{"compound": "ordered Sc0.5In0.5N", "space_group": "P4/mmm", "system": "(001) in-plane biaxial strain of -3%, no out-of-plane cell relaxation", "method": "DFT-PBEsol", "average nearest-neighbor distance [angstrom]": 2.204, "minimum first-shell coordination distance d_min of N [angstrom]": 2.204, "largest N–ligand distance in the first coordination shell [angstrom]": 2.300}
{"compound": "platinum monosulfide", "space_group": "P42/mmc", "system": "(001) in-plane biaxial strain of -4.5%, no out-of-plane cell relaxation", "method": "DFT-r2SCAN", "average nearest-neighbor distance [angstrom]": 2.263, "minimum first-shell coordination distance d_min of S [angstrom]": 2.263, "largest S–ligand distance in the first coordination shell [angstrom]": 2.263}
{"compound": "zinc-blende cadmium(II) selenide", "system": "-2.4% uniaxial deformation along [001], cell otherwise fixed", "method": "DFT-PBEsol", "average nearest-neighbor distance [angstrom]": 2.616, "minimum first-shell coordination distance d_min of Se [angstrom]": 2.616, "largest Se–ligand distance in the first coordination shell [angstrom]": 2.616}
{"compound": "ordered Mg0.5Zn0.5O", "space_group": "P-6m2", "system": "(0001) in-plane biaxial strain of +2%, no out-of-plane cell relaxation", "method": "DFT-PBEsol", "average nearest-neighbor distance [angstrom]": 2.046, "minimum first-shell coordination distance d_min of O [angstrom]": 2.046, "largest O–ligand distance in the first coordination shell [angstrom]": 2.141}
{"compound": "tetragonal calcium acetylide", "system": "+1.5% uniaxial deformation along [110], cell otherwise fixed", "method": "DFT-r2SCAN", "average nearest-neighbor distance [angstrom]": 1.695, "minimum first-shell coordination distance d_min of Ca [angstrom]": 2.576, "largest Ca–ligand distance in the first coordination shell [angstrom]": 2.849}
{"compound": "rock-salt yttrium monosulphide", "system": "+2% uniaxial deformation along [110], cell otherwise fixed", "method": "DFT-PBEsol", "average nearest-neighbor distance [angstrom]": 2.730, "minimum first-shell coordination distance d_min of S [angstrom]": 2.730, "largest S–ligand distance in the first coordination shell [angstrom]": 2.757}
{"compound": "InLi2Mg", "space_group": "Fm-3m", "system": "cell parameters taken from MgAg2In", "method": "DFT-PBEsol", "average nearest-neighbor distance [angstrom]": 2.875, "average nearest-neighbor distance at the 8-coordinate Li site [angstrom]": 2.875}
{"compound": "NbTiTaN3", "space_group": "I4mm", "system": "cell parameters taken from HfTiNbN3", "method": "DFT-r2SCAN", "average nearest-neighbor distance [angstrom]": 2.174, "average nearest-neighbor distance at the 6-coordinate Ta site [angstrom]": 2.208}
{"compound": "NaCl-type scandium monosulphide", "system": "(111) in-plane biaxial strain of +3%, no out-of-plane cell relaxation", "method": "DFT-PBEsol", "average nearest-neighbor distance [angstrom]": 2.625, "minimum first-shell coordination distance d_min of S [angstrom]": 2.625, "largest S–ligand distance in the first coordination shell [angstrom]": 2.625}
{"compound": "Mo2Ta", "space_group": "I4/mmm", "system": "cell parameters taken from WMo2", "method": "DFT-PBEsol", "average nearest-neighbor distance [angstrom]": 2.699, "average nearest-neighbor distance at the 8-coordinate Ta site [angstrom]": 2.738}
{"compound": "ordered Ta0.5Nb0.5B", "space_group": "P4/mmm", "system": "cell parameters taken from TaNbC2", "method": "DFT-r2SCAN", "average nearest-neighbor distance [angstrom]": 2.237, "average nearest-neighbor distance at the 6-coordinate B site [angstrom]": 2.237}
{"compound": "AlMoC2", "space_group": "P-6m2", "system": "on the lattice of AlNbC2", "method": "DFT-PBEsol", "average nearest-neighbor distance [angstrom]": 2.050, "average nearest-neighbor distance at the 4-coordinate Mo site [angstrom]": 2.098}
{"compound": "In2Au", "space_group": "Fm-3m", "system": "+1% uniaxial deformation along [001], cell otherwise fixed", "method": "DFT-PBEsol", "average nearest-neighbor distance [angstrom]": 2.843, "minimum first-shell coordination distance d_min of Au [angstrom]": 2.843, "largest Au–ligand distance in the first coordination shell [angstrom]": 2.843}
{"compound": "CdLiPS4", "space_group": "I-4", "system": "cell parameters taken from LiZnPS4", "method": "DFT-PBEsol", "average nearest-neighbor distance [angstrom]": 2.144, "average nearest-neighbor distance at the 4-coordinate Cd site [angstrom]": 2.482}
{"compound": "PtMg", "space_group": "P-6m2", "system": "cell parameters taken from LiPt", "method": "DFT-PBEsol", "average nearest-neighbor distance [angstrom]": 2.626, "average nearest-neighbor distance at the 12-coordinate Mg site [angstrom]": 2.671}
{"compound": "Cu2Al", "space_group": "Immm", "system": "cell parameters taken from NiCu2", "method": "DFT-PBEsol", "average nearest-neighbor distance [angstrom]": 2.489, "average nearest-neighbor distance at the 12-coordinate Al site [angstrom]": 2.493}
{"compound": "ZB gallium(III) arsenide", "system": "+3% uniaxial deformation along [001], cell otherwise fixed", "method": "DFT-PBEsol", "average nearest-neighbor distance [angstrom]": 2.489, "minimum first-shell coordination distance d_min of As [angstrom]": 2.489, "largest As–ligand distance in the first coordination shell [angstrom]": 2.489}
{"compound": "YScN2", "space_group": "R3m", "system": "cell parameters taken from ScInN2", "method": "DFT-PBEsol", "average nearest-neighbor distance [angstrom]": 2.078, "average nearest-neighbor distance at the 4-coordinate Y site [angstrom]": 2.175}
{"compound": "SnCdS2", "space_group": "P-4m2", "system": "cell parameters taken from CdZnS2", "method": "DFT-r2SCAN", "average nearest-neighbor distance [angstrom]": 2.396, "average nearest-neighbor distance at the 4-coordinate Sn site [angstrom]": 2.537}
{"compound": "rock-salt strontium sulphide", "space_group": "Fm-3m", "system": "(001) in-plane biaxial strain of +3.6%, no out-of-plane cell relaxation", "method": "DFT-PBEsol", "average nearest-neighbor distance [angstrom]": 2.984, "minimum first-shell coordination distance d_min of S [angstrom]": 2.984, "largest S–ligand distance in the first coordination shell [angstrom]": 3.092}
{"compound": "GaSrGeH", "space_group": "P3m1", "method": "DFT-PBEsol", "remark": "doubtful", "average nearest-neighbor distance [angstrom]": 2.110}
{"compound": "GaRuLa", "space_group": "P4/nmm", "system": "cell parameters taken from LaRuSi", "method": "DFT-PBEsol", "average nearest-neighbor distance [angstrom]": 2.666, "average nearest-neighbor distance at the 4-coordinate Ga site [angstrom]": 2.504}
{"compound": "NiAl3", "space_group": "P-6m2", "system": "on the lattice of AgAl3", "method": "DFT-PBEsol", "average nearest-neighbor distance [angstrom]": 2.613, "average nearest-neighbor distance at the 12-coordinate Ni site [angstrom]": 2.700}
{"compound": "wurtzite zinc(II) sulfide", "system": "(0001) in-plane biaxial strain of +1.5%, no out-of-plane cell relaxation", "method": "DFT-PBEsol", "average nearest-neighbor distance [angstrom]": 2.339, "minimum first-shell coordination distance d_min of Zn [angstrom]": 2.339, "largest Zn–ligand distance in the first coordination shell [angstrom]": 2.344}
{"compound": "Rh2MgO4", "space_group": "Fd-3m", "system": "cell parameters taken from MgAl2O4", "method": "DFT-PBEsol", "average nearest-neighbor distance [angstrom]": 1.888, "average nearest-neighbor distance at the 6-coordinate Rh site [angstrom]": 1.970}
{"compound": "ordered In0.5Al0.5P", "space_group": "P3m1", "system": "(0001) in-plane biaxial strain of +1.6%, no out-of-plane cell relaxation", "method": "DFT-PBEsol", "average nearest-neighbor distance [angstrom]": 2.434, "minimum first-shell coordination distance d_min of In [angstrom]": 2.525, "largest In–ligand distance in the first coordination shell [angstrom]": 2.568}
{"compound": "cubic calcium difluoride", "system": "(111) in-plane biaxial strain of +2%, no out-of-plane cell relaxation", "method": "DFT-PBEsol", "average nearest-neighbor distance [angstrom]": 2.357, "minimum first-shell coordination distance d_min of Ca [angstrom]": 2.357, "largest Ca–ligand distance in the first coordination shell [angstrom]": 2.389}
{"compound": "tantalum monophosphide", "space_group": "P-6m2", "system": "cell parameters taken from MoP", "method": "DFT-PBEsol", "average nearest-neighbor distance [angstrom]": 2.438, "average nearest-neighbor distance at the 6-coordinate Ta site [angstrom]": 2.438}
{"compound": "AlCu2Ru", "space_group": "Fm-3m", "system": "cell parameters taken from ZrCu2Al", "method": "DFT-r2SCAN", "average nearest-neighbor distance [angstrom]": 2.686, "average nearest-neighbor distance at the 8-coordinate Ru site [angstrom]": 2.686}
{"compound": "iron diphosphide", "space_group": "Pnnm", "system": "cell parameters taken from RuP2", "method": "DFT-PBEsol", "average nearest-neighbor distance [angstrom]": 2.327, "average nearest-neighbor distance at the 6-coordinate Fe site [angstrom]": 2.331}
{"compound": "AlIn2P2Sb", "space_group": "I-4m2", "system": "cell parameters taken from Ga2AlP2Sb", "method": "DFT-PBEsol", "average nearest-neighbor distance [angstrom]": 2.407, "average nearest-neighbor distance at the 4-coordinate In site [angstrom]": 2.542}
{"compound": "tetragonal lithium metaborate", "system": "(001) in-plane biaxial strain of +1.5%, no out-of-plane cell relaxation", "method": "DFT-PBEsol", "average nearest-neighbor distance [angstrom]": 1.617, "minimum first-shell coordination distance d_min of O [angstrom]": 1.493, "largest O–ligand distance in the first coordination shell [angstrom]": 1.493}